Computed values

We ran DFT (LDA) on an 8-layer stack of H-MoTe2 in AbA BcB CaC AbA BcB CaC AbA BcB stacking (atomic planes listed from the bottom, A/B/C for anions and a/b/c for cations) (remark: not checked against measurements) and found that its mean electrostatic potential at layer 8's atoms minus layer 7's (from the bottom) is -79.8 mV.
When an 8-layer stack of WSe2 in AbA BcB CaC AbA BcB CaC AbA BcB stacking (sites lettered from the bottom, anions in capitals) is calculated with r²SCAN+rVV10 (remark: not checked against measurements), the mean electrostatic potential at layer 8's atoms minus layer 7's (from the bottom) is -54.3 mV and the electron transfer upward from layer 7 to layer 8 is 1.48 ×10¹² cm⁻².